DFT results

Task: estimate the r2SCAN+rVV10 result for BiSnF5 (space group Cc, no. 9).
Answer: E_f -2.53 eV atom⁻¹

Task: estimate the DFT (r2SCAN) result for Ti6Fe7Zn5 (space group P-3m1, no. 164).
Answer: E_f -0.22 eV atom⁻¹

Q: What does DFT (r2SCAN) give for Ni9N (space group C2/m, no. 12)?
A: The E_f is 0.05 eV atom⁻¹.

Task: estimate the DFT (r2SCAN) result for BaBiSbSe2 (space group Cm, no. 8).
Answer: E_f -0.96 eV atom⁻¹

Task: estimate the r2SCAN+rVV10 result for SiTeO5 (space group Pna21).
Answer: E_f -1.81 eV atom⁻¹

Task: estimate the r2SCAN+rVV10 result for NiPtTaTe2 (space group Pnma, no. 62).
Answer: E_f -0.43 eV atom⁻¹

Task: estimate the r2SCAN+rVV10 result for FeIn2Se3S (space group R-3m, no. 166).
Answer: E_f -0.59 eV atom⁻¹

Q: What does r2SCAN+rVV10 give for ScTiSbO6 (space group P2_12_12, no. 18)?
A: The E_f is -2.88 eV atom⁻¹.

Q: What does r2SCAN+rVV10 give for Tl2TeO6 (space group Pbcn)?
A: The E_f is -0.98 eV atom⁻¹.

Q: What does r2SCAN+rVV10 give for Au6AlP3 (space group P-1, no. 2)?
A: The E_f is -0.13 eV atom⁻¹.

Q: What does r2SCAN+U+rVV10 give for MnGeTeO6 (space group P312)?
A: The E_f is -1.49 eV atom⁻¹.

Task: estimate the DFT (r2SCAN) result for Ti3MoN5 (space group P-1, no. 2).
Answer: E_f -1.47 eV atom⁻¹

Q: What does DFT (r2SCAN) give for PdTiO4 (space group P21/c) (no spin)?
A: The E_f is -1.86 eV atom⁻¹.

Task: estimate the r2SCAN+U result for ScTaO3 (space group C2, no. 5) (spin polarization neglected).
Answer: E_f -3.06 eV atom⁻¹

Task: estimate the r2SCAN+rVV10 result for TiCu3P2 (space group C2/m, no. 12).
Answer: E_f -0.47 eV atom⁻¹

Q: What does DFT (r2SCAN) give for TiNb3Te2Se4 (space group C222_1, no. 20)?
A: The E_f is -0.96 eV atom⁻¹.